DSH predicts that Na2SeS in P63mc, No. 186 (+1.6% biaxial strain parallel to (10-10)) has a theoretical minimum direct band gap of 2.468 eV.
PBEsol predicts that Ga2GeN in P63/mmc, No. 194 (at 6 gigapascals) has an average DOS within approximately ±0.2 eV of the Fermi level of 0.330 states/eV per atom.
optPBE-vdW gives PdNb2Se6 in C2/m an average DOS within approximately ±0.2 eV of the Fermi level of 0.550 states/eV per atom.
SOGGA gives V2Co4PtGeSi4 in I4mm (at 2.5 GPa) a net spin moment of 0.19 Bohr magnetons per atom.
PBEsol predicts that BiYTl2S4 in P2/m, No. 10 (cell parameters taken from K2YBiS4) has a B_0 of 49 GPa.
rVV10 gives NbF4 in I4/mmm (+2% biaxial strain in the (001) plane) an average volume per atom of 13.9 Å³/atom.
SevenNet-0 (machine-learned potential) gives CuZrF6 in I4/m (remark: doubtful: it includes the strain energy of another functional's geometry) an energy relative to the P-3 phase of -88.32 meV per atom.
r2SCAN predicts that In2CoAu3 in P3m1, No. 156 has an average DOS within approximately ±0.2 eV of the Fermi level of 0.344 states/eV per atom, a degree of spin polarisation around E_F of -3.07 % and a maximum spin magnetic moment on a single atom of 1.763 Bohr magnetons.
r2SCAN predicts that Rh2ScYbTe2 in P-4m2, No. 115 (+1% biaxial strain parallel to (001)) has a strain component in the direction normal to (001) of -0.781 %.
PET-MAD-S 1.6 (machine-learned potential) predicts that SnIn4C2Te in P-6m2, No. 187 (remark: without LO-TO splitting) has a top zone-centre optical mode of 334 cm^-1.
r2SCAN gives Zr8Ru3Zn in P4/mmm an enthalpy of formation of -0.39 eV atom⁻¹.
PBEsol+SOC gives IrCo2PtAl4 in R-3m an average DOS within approximately ±0.2 eV of the Fermi level of 0.381 states/eV per atom, a maximum spin magnetic moment on a single atom of 0.685 Bohr magnetons and a highest atom-resolved orbital moment m_L in absolute value of 0.017 Bohr magnetons.
LDA predicts that C10H4Cl2N2S in P-1, No. 2 has a hole effective mass m_h* harmonically averaged over directions of 2.035 m₀.
r2SCAN gives PdAuSb4 in P4/mmm a wavenumber of the lowest-lying optical phonon at the Brillouin zone centre (negative if imaginary) of 61.65 cm^-1.
rev-vdW-DF2 predicts that BN in P-6m2, No. 187 (remark: doubtful: the k-points may have missed a band edge, or a crossing of bands) has a CBM effective mass of 0.85 m₀.
PBEsol predicts that L12 Cu3Ag in Pm-3m, No. 221 (remark: doubtful) has an average v_F of 8.434 10⁵ m/s.